Relaxed structures from a DFT study of the gas-phase reaction Al(CH3)3 + Si(OH)3(Si(OH)3) → Al(Si(OH)3)(CH3)2 + Si(OH)3(CH3); second reactant: a molecular model of an oxygen vacancy, surface modeled: silica

They can include metastable forms and fragments. Learned potentials proposed many of the starting structures.

The products' complex (1 Al, 3 C, 15 H, 6 O and 2 Si atoms, singlet), relaxed in ωB97X-D3(BJ):
27
pbc="F F F"
Al -0.854 -1.953 -0.464
C 1.437 3.702 1.444
H 1.353 3.78 2.54
H 1.053 4.638 1.011
H 2.502 3.609 1.179
C -2.084 -0.437 -0.386
H -2.306 -0.187 0.668
H -3.053 -0.667 -0.862
H -1.672 0.456 -0.885
C -1.348 -3.719 0.203
H -2.19 -4.155 -0.364
H -0.51 -4.436 0.154
H -1.674 -3.674 1.257
O 1.745 -0.046 -1.956
H 2.463 0.192 -2.554
Si 1.769 -1.697 -1.525
O 0.868 -1.435 0.012
H 1.044 -0.621 0.545
O 0.055 -2.136 -2.099
H -0.005 -2.911 -2.665
Si 0.471 2.267 0.797
O 1.115 0.832 1.401
H 1.162 0.769 2.361
O -1.064 2.456 1.34
H -1.733 1.915 0.905
O 0.512 2.112 -0.813
H 0.944 1.347 -1.246

The reactants' complex (1 Al, 3 C, 15 H, 6 O and 2 Si atoms, singlet), relaxed in ωB97X-D3(BJ):
27
pbc="F F F"
Al -0.952 -0.617 -1.217
C -1.227 1.334 -1.396
H -1.329 1.597 -2.465
H -2.15 1.687 -0.903
H -0.372 1.93 -1.028
C 0.787 -1.28 -1.898
H 0.665 -1.648 -2.932
H 1.181 -2.142 -1.327
H 1.566 -0.498 -1.957
C -2.503 -1.812 -1.447
H -2.297 -2.849 -1.126
H -3.399 -1.468 -0.899
H -2.798 -1.874 -2.51
O -1.125 1.716 1.84
H -1.127 2.266 1.047
Si -0.169 0.395 1.816
O -0.338 -0.345 3.268
H -0.489 0.216 4.036
O -0.772 -0.792 0.764
H -1.432 -1.389 1.142
Si 2.041 0.789 1.208
O 1.969 2.094 0.224
H 2.792 2.528 -0.027
O 2.932 1.167 2.534
H 3.454 0.454 2.916
O 2.751 -0.536 0.562
H 2.342 -0.923 -0.224
